Crystal & Case & Theory & Remark & Energy relative to the most stable structure found for this film [meV per cation] & Absolute difference in E$_{vac}$ between the top and bottom surfaces [eV] & Ionization energy shift with respect to the bare film (referenced to the bulk band edge, average of both faces) [eV] \\
\hline
free-standing ZrO$_{2}$ slab (parent phase: tetragonal P42/nmc, orientation: (101), cation layers: 5) & indexed on a 3.6 × 3.6 × 5.2 Å cell, with 4 × (O replaced by 2 F) on each face per 45 Å² cell & r2SCAN+rVV10 & not checked against measurements; it may have no barrier to the lower form; only metastable & 34 & 0.02 & 0.76 \\